We ran PBEsol on SrOs2O6 (space group P-31m, #162) and found that its shear modulus (Hill average) is 35.75 GPa, its Young's modulus (Hill average) is 95.85 GPa, its elastic constant C11 is 207.7 GPa, its elastic constant C12 is 138.5 GPa, its elastic constant C13 is 64.76 GPa and its elastic constant C33 is 89.56 GPa.

When BaTaNbO6 (space group Cm, #8) is calculated with PBEsol, the shear modulus (Hill average) is 42.34 GPa, the Young's modulus (Hill average) is 109.9 GPa, the highest zone-centre vibration of the computed cell is 834.9 cm⁻¹, the energy of mixing from BaTa2O6 and BaNb2O6 in the C2/m structure is -0.204 meV/atom, the Poisson's ratio (Hill average) is 0.298 and the longitudinal speed of sound in a polycrystal is 4.931 km/s.

We ran PET-OMat-S (machine-learned potential) on Ti3Pt3Pb2Si (space group P3m1) and found that its shear modulus (Hill average) is 53.12 GPa, its Young's modulus (Hill average) is 141.3 GPa, its elastic constant C11 is 212.2 GPa, its elastic constant C12 is 104.9 GPa, its elastic constant C13 is 97.60 GPa and its elastic constant C33 is 219.3 GPa.

When CdHg2S3 (space group Imm2, #44) is calculated with PBEsol, the shear modulus (Hill average) is 16.29 GPa, the Young's modulus (Hill average) is 44.85 GPa, the Poisson's ratio (Hill average) is 0.377, the longitudinal speed of sound in a polycrystal is 3.502 km/s, the transverse speed of sound in a polycrystal is 1.558 km/s and the elastic Debye temperature is 178.6 K.